DFT results

Formula, Symmetry, Case, observed, Functional, Remark, Result
(001) melilite-type Ba2MnGe2O7 surface, -, -, -, r2SCAN, -, surface energy 0.88 J/m²
ZnIn2SnO6, R3, -, -, derived from a search for surface states (r2SCAN), may differ on a face or cut of like energy; a learned potential puts a cut that couldn't be used 0.25 J/m² lower, share of the crystal's semilocal gap that the face keeps 67 %
Ba2SiSe2S2, #11, -, -, "r2SCAN+rVV10, with faces that a learned potential relaxed and DFT didn't", -, "formation energy of a 5 nm particle, from slabs that a learned potential relaxed and DFT didn't -1.733 eV per atom"
K2Pd3Se4, Fddd, neutral Se vacancy, -, r2SCAN+rVV10, -, change of the net moment by a vacancy 0.00 μB
(130) Ti3IrN surface, #63, -, -, PBEsol, -, work function 4.23 eV
ZrTa3N6, P21/m, -, -, PBEsol, -, magnetic moment 0.00 μB per atom
InNbS2, #187, -, -, r2SCAN, -, density 5.41 g/cm³; energy above competing phases -17 meV/atom; cohesive energy 4.73 eV/atom; states at Fermi level 0.38 per eV per atom
Y2(CN2)3, #12, interstitial P atom (P_i), -, r2SCAN, -, volume that one added P atom takes up 10.3 Å³; change of the cell's net moment with one P atom added 0.00 μB
(20-21) V2GeN surface, #194, -, -, r2SCAN, -, surface energy 1.60 J/m²
SbSeI, #62, -, "density 5.88 g/cm³ (298 K, X-ray)", r2SCAN+rVV10, -, density 5.66 g/cm³; energy above competing phases -42 meV/atom; cohesive energy 2.68 eV/atom
(11-20) Fe4CoGa2 surface, #166, -, -, r2SCAN, -, surface energy 1.89 J/m²
(10-2) Fe5Al4Si surface, #12, -, -, r2SCAN, -, work function 4.66 eV
Ag3CuIr4(SO4)8, #12, -, -, HSE06, -, volume 13.2 Å³ per atom
Nb36CuGa17C18, #187, -, -, r2SCAN, -, shear modulus 110 GPa; Young's modulus 277 GPa
In2Si2O7, #12, -, density 5112 kg/m³, r2SCAN, -, density 5.01 g/cm³; energy above competing phases -22 meV/atom; cohesive energy 5.60 eV/atom
HgZn3Se4, P-43m, -, -, r2SCAN, -, binding energy of a hydrogen-like donor 8.8 meV; orbital radius of a hydrogen-like donor 67.3 Å; static permittivity that screens a point charge 12.2
Pd2AuTe6, P-31m, (11-20) surface, -, r2SCAN+rVV10, -, surface energy 0.47 J/m²
Ba5Mg4Au4, I4/m, -, -, r2SCAN, -, magnetic moment 0.00 μB per atom
(011) Ti3ZnO surface, #63, -, -, r2SCAN, -, surface energy 2.08 J/m²
CuSeCN, #160, -, -, HSE06, -, theoretical band gap 3.12 eV
Sc3SiTe2, C2/m, (131) surface, -, r2SCAN+rVV10, -, work function 3.70 eV
(0001) CsCeS2 surface, #166, -, -, r2SCAN, may be polar, surface energy 0.82 J/m²
Cu2Au, #164, -, -, r2SCAN, -, volume 13.8 Å³ per atom
Ca48TiGe7O64, Fm-3m, -, -, r2SCAN, -, magnetic moment 0.00 μB per atom